## PdAu$_5$Sn$_8$ (I$\bar{4}$)
r2SCAN meta-GGA results
resistivity times mean free path along worst axis: 16.9 ×10⁻¹⁶ Ω m²

## NaNiUSe$_3$ (Cmcm)
r2SCAN meta-GGA results
resistivity times mean free path along worst axis: 780 ×10⁻¹⁶ Ω m²
spin polarisation of current: 100 %

## CaRh4B4 (P42/n)
r2SCAN meta-GGA results
resistivity times mean free path along worst axis: 43.7 ×10⁻¹⁶ Ω m²

## La3YAu4 (P4/mmm)
r2SCAN meta-GGA results
resistivity times mean free path along worst axis: 17.4 ×10⁻¹⁶ Ω m²

## Y6PdCu5 (Cmmm)
r2SCAN meta-GGA results
resistivity times mean free path along worst axis: 14.5 ×10⁻¹⁶ Ω m²

## MgAu7Al2 (I4/mmm)
r2SCAN meta-GGA results
resistivity times mean free path along worst axis: 12.5 ×10⁻¹⁶ Ω m²

## Zr$_3$RhPt$_2$In$_2$Al (Amm2)
r2SCAN meta-GGA results
resistivity times mean free path along worst axis: 144 ×10⁻¹⁶ Ω m²

## BaY2Mg9 (R-3m)
r2SCAN meta-GGA results
resistivity times mean free path along worst axis: 19.8 ×10⁻¹⁶ Ω m²
spin polarisation of current: -16 %

## ScCo$_4$Si$_2$ (P4$_2$/mnm)
r2SCAN meta-GGA results
resistivity times mean free path along worst axis: 20.2 ×10⁻¹⁶ Ω m²
spin polarisation of current: 59 %

## BaMg$_2$Au$_2$Ga$_2$ (R$\bar{3}$m)
r2SCAN meta-GGA results
resistivity times mean free path along worst axis: 40.3 ×10⁻¹⁶ Ω m²

## FeAm$_4$OS$_6$ (P6$_3$mc)
r2SCAN meta-GGA results
resistivity times mean free path along worst axis: 87.5 ×10⁻¹⁶ Ω m²
spin polarisation of current: 100 %

## La$_6$Ir$_3$Au (P2$_1$/m)
r2SCAN meta-GGA results
resistivity times mean free path along worst axis: 51.9 ×10⁻¹⁶ Ω m²